First-principles data

Compound & Space group & System & Theory & Remark & Work function Φ [eV] \\
\hline
GaPd2Sc & P63/mmc, hexagonal & (10-10) surface plane, 3.7 Å thin film & optB88-vdW & - & 4.1 \\
Tl2HgSiTe4 & I-42m & (001) surface, 7.0 Å film & DFT (LDA) & - & 5.1 \\
D03 Ta3W & Fm-3m & (110) surface, 4.6 Å film & optB88-vdW & - & 4.8 \\
Ga3ZnY2 & P3m1, trigonal & (11-20) surface plane, 4.3 Å thin film & DFT-r2SCAN & - & 3.6 \\
VTi2Si6 & C222, orthorhombic & (001) surface plane, 12.9 Å thin film & DFT-r2SCAN & - & 3.6 \\
Ni4Pd4Pt & I4/mmm, tetragonal & (100) surface plane, 8.0 Å thin film & DFT-HSE06 & - & 4.3 \\
Zr4Mg5 & I4/mmm, tetragonal & (101) surface plane, 7.6 Å thin film & r2SCAN+SOC & - & 3.7 \\
In3Pd2Ca2 & - & (110) film, thickness t ≈ 8 Å (ordered-cell indices), Sr substitution at the outermost Ca sites & BEEF-vdW & - & 3.0 \\
FeCo6Ga5 & Cmmm & (010) surface, 12.1 Å film & DFT-HSE06 & doubtful: the cells may be in different spin or electronic states, so their differences needn't come from the stated change & 4.3 \\
Ta2TiPt2Se10 & Cm & sheet, 2 layers & r2SCAN+D3(BJ) & - & 5.3 \\
GaTi2Si3 & Amm2, orthorhombic & (010) surface plane, 3.6 Å thin film & DFT-PBEsol & - & 4.5 \\
InZnCa & P-62m, hexagonal & (10-10) surface plane, 6.3 Å thin film & DFT-r2SCAN & - & 2.9 \\
ZnLa2Ca & Immm, orthorhombic & (001) surface plane, 18.4 Å thin film & vdW-DF-cx & - & 2.7 \\
Ni2Zr2Sc & P4/mbm, tetragonal & (100) surface plane, 10.9 Å thin film & MS0 & - & 3.8 \\
InAu2SnBi & C2/m & (001) surface, 8.1 Å film & r2SCAN+rVV10 & - & 4.2 \\
Sn2VSe6 & C2/m, monoclinic & sheet, 2 ML & DFT (LDA) & - & 5.7 \\
Sr2MgNiIn6 & P-3m1 & (10-10) surface, 17.9 Å film & BEEF-vdW & - & 3.6 \\
AlZnCuCa & R3m, rhombohedral & (11-20) surface plane, 8.5 Å thin film & DFT-PBEsol & - & 4.0 \\
Ta2RuCoSi2 & R-3m & (11-20) surface, 3.9 Å film & DFT-HSE06 & - & 4.0 \\
Ag4Al & I4/m & (110) surface, 9.0 Å film & DFT-PBEsol & - & 4.2 \\
CoTiGe & Pnma, orthorhombic & (100) surface plane, 12.3 Å thin film & DFT-HSE06 & - & 2.9 \\
In3Zn2 & - & (100) film, ~11 Å thick & DFT (LDA) & - & 4.3 \\
NiAs-type scandium monotelluride & P63/mmc, hexagonal & (11-20) surface plane, 6.1 Å thin film & DFT-r2SCAN & - & 3.3 \\
Al3Y2Si2 & C2/m, monoclinic & (001) surface plane, 6.4 Å thin film & DFT-PBEsol & - & 3.6 \\